{"formula": "hydroxylated m-ZrO₂(-111) at a bridging OH coverage of 4.5 nm⁻²", "case": "surface O atom (bonded to H, and to Cl of the adsorbate; donating an H bond to O; 1.2 Å above the adsorbate-free surface's top heavy atom) beside reacted Cl2 (split into Cl (on Zr) and ClHO (with OH from the slab, on Zr)), coverage = 0.75/nm2", "xc": "r²SCAN on r²SCAN+rVV10 geometries", "remark": "other products may be lower; less sure, as electrons probably drifted into a level that the hole pulls down", "Bader charge of O (with the core hole, counting its charge) [e]": -0.61}
{"formula": "gaseous TaCl5(PMe3)⁻", "case": "doublet, anion of: pentachloro(trimethylphosphine)tantalum", "xc": "ωB97X-D3(BJ)", "largest Cl-Ta-P angle [degrees]": 174}
{"formula": "Ir(PF₃)₂(a) → Ir(PF₃)(a) + PF₃(a), IrAl(110), Al/Ir termination", "xc": "rev-vdW-DF2", "remark": "this method puts whole depositions too far uphill", "reaction energy (each species adsorbed separately) [eV]": 0.10}
{"formula": "Si₂* → 2 Si* on Mo(110)", "xc": "RPBE//rev-vdW-DF2", "remark": "not checked against measurements", "reaction energy (each species adsorbed separately) [eV]": 0.09}
{"formula": "wurtzite GaN with 4.17% B on the cation sublattice", "case": "ε = +1% (biaxial), (0001) film, Ga₄₆B₂N₄₈ SQS supercell, collective wurtzite-to-wurtzite inversion via the layered-hexagonal geometry", "xc": "r²SCAN+rVV10", "remark": "this method missed its lab check; real films switch at far lower fields", "intrinsic coercive field from the path's steepest slope (forward) [MV/cm]": 40.9, "intrinsic coercive field from the path's steepest slope (backward) [MV/cm]": 40.8}
{"formula": "InGaZnO₄ (amorphous, low density, 4.75 g/cm³)", "case": "Ga atom (neighbours O at 1.81, 1.84 and 1.92 Å; H at 1.63 Å; nearest metal Zn at 2.95 Å; 1.63 Å from the defect) at an O vacancy holding one H (charge +1; as H on metal; the missing O was bonded to 2 Ga and 1 Zn; nearest metals Zn at 2.0 Å, Ga at 2.5 Å, Ga at 3.3 Å, In at 3.6 Å and In at 3.7 Å)", "xc": "DFT (r2SCAN)", "remark": "not checked against measurements; a learned potential made the glass; includes a lasting rearrangement of the glass; without the cell's charged background, about 0.2 eV higher per unit of positive charge; with the core hole its sign may differ", "initial-state Ga 1s binding-energy shift (relative to its element's mean in the defect-free film) [eV]": 0.68, "initial-state Ga 1s binding-energy shift (relative to the same atom without the defect) [eV]": 0.42}
{"formula": "the aqueous reaction HF + Si(NH2)3(NHSiF3) → SiF3(NH2) + SiF(NH2)3", "case": "undissociated molecules at 1 mol/L in pure water, no explicit solvent", "xc": "ωB97M-V/C-PCM//B3LYP-D4", "remark": "checked against only a few measurements", "Gibbs energy of reaction at 25 °C [kJ/mol]": -85.7}
{"formula": "bare Ru(0001)", "case": "C atom (bonded to 3 H and N; one of 8 alike) of intact adsorbed Hf(NMe2)4, coverage 0.99 per nm²", "xc": "r²SCAN on r²SCAN+rVV10 geometries", "Bader charge of C (ground state) [e]": 0.31, "Bader charge of C (with the core hole, counting its charge) [e]": -0.81, "adsorbate's gain of Bader electrons with the core hole (which overstates the charge transfer)": 0.59, "range of the initial-state C 1s shifts over the like atoms (highest less lowest) [eV]": 0.51}